Calculated properties

According to HSE, Pb4STe3 (#123) (+2% uniaxial strain along [001]) has an a of 4.520 Å, a cell length c of 13.04 Å, a density of 7.755 g/cm3, a nearest-neighbor distance averaged over all atoms of 3.143 Å, a d_min(Te–first shell) of 3.196 Å and a longest Te–neighbour distance in the first coordination sphere of 3.467 Å.
At the r²SCAN level, Zr5S4 (zirconium sulfide) (#87) shows an a of 10.20 Å, a cell length c of 3.557 Å, a density of 5.243 g/cm3, a nearest-neighbor distance averaged over all atoms of 2.652 Å, a d_min(Zr–first shell) of 2.644 Å and a longest Zr–neighbour distance in the first coordination sphere of 3.019 Å.
According to r2SCAN+D3(BJ), In2S2Te (R3m) has an a of 3.913 Å, a cell length c of 28.50 Å, a density of 5.555 g/cm3, a nearest-neighbor distance averaged over all atoms of 2.713 Å, a d_min(Te–first shell) of 2.824 Å and a longest Te–neighbour distance in the first coordination sphere of 2.824 Å.
According to r2SCAN+rVV10, GaAlB6N8 (#25) (at 1 GPa) has an a of 2.640 Å, a lattice parameter b of 12.46 Å, a cell length c of 4.719 Å, a density of 2.927 g/cm3 and a nearest-neighbor distance averaged over all atoms of 1.499 Å.